Simulation summary

Al(MeCp)(CH3)2 adsorbed on Al-terminated D023-ZrAl3(110) | rev-vdW-DF2 (remark: some starts fell apart, so it may be short-lived) | d_min(Al_ads-Al_surf): 2.60 angstrom | smallest bond length between Al of the adsorbate and Zr of the surface: 2.92 angstrom | smallest bond length between C of the adsorbate and Al of the surface: 2.19 angstrom | largest Al-C bond length inside the adsorbate: 2.27 angstrom | longest C-C bond length in the adsorbate: 1.50 angstrom
Al(EtCp)Cl2 adsorbed on Al-terminated Ni2Al3(10-11) | rev-vdW-DF2 | d_min(Al_ads-Al_surf): 2.52 angstrom | smallest bond length between Cl of the adsorbate and Al of the surface: 2.37 angstrom | longest C-C bond length in the adsorbate: 1.52 angstrom | largest Al-C bond length inside the adsorbate: 2.49 angstrom | length of the Al–Cl bond in the adsorbed state: 2.41 angstrom